{"compound": "rock-salt TiC", "space_group": "Fm-3m", "system": "B migration by the vacancy mechanism, path: the lowest for long-range travel, on C's site, paired with a vacancy of C", "method": "GGA-PBEsol", "remark": "a rival form or path lies close; not checked against measurements", "migration energy E_m at ΔV/V_0 = -1.5% (hydrostatic) [eV]": 2.394, "migration energy E_m at ΔV/V_0 = +1.5% (hydrostatic) [eV]": 2.165, "E_m at -2% biaxial (001) in-plane strain, most favourable orientation [eV]": 2.415, "E_m at +2% biaxial (001) in-plane strain, most favourable orientation [eV]": 1.945, "lowest migration barrier over all orientations with uniaxial stress along [100] giving -1% strain [eV]": 2.282, "lowest migration barrier over all orientations with uniaxial stress along [100] giving +1% strain [eV]": 2.207}
{"compound": "Ni", "space_group": "Fm-3m", "system": "Ru migration by the vacancy mechanism, path: the lowest for long-range travel, on Ni's site, paired with a vacancy of Ni", "method": "RPBE", "remark": "a rival form or path lies close; this method missed its lab check", "migration energy E_m at ΔV/V_0 = -1.5% (hydrostatic) [eV]": 1.341, "migration energy E_m at ΔV/V_0 = +1.5% (hydrostatic) [eV]": 1.298, "E_m at -2% biaxial (111) in-plane strain, most favourable orientation [eV]": 1.287, "E_m at +2% biaxial (111) in-plane strain, most favourable orientation [eV]": 1.203, "lowest migration barrier over all orientations with uniaxial stress along [100] giving -1% strain [eV]": 1.286, "lowest migration barrier over all orientations with uniaxial stress along [100] giving +1% strain [eV]": 1.240}